Simulation summary

Compound, Symmetry, Case, Theory, Total magnetization of the cell [Bohr magnetons], Maximum local spin moment [Bohr magnetons]
lithium manganese(III) oxide (LiMnO2), "Fddd, No. 70", "neutral O vacancy (V_O), periodic cell with 32 atoms", r2SCAN+rVV10, 0.000, 3.797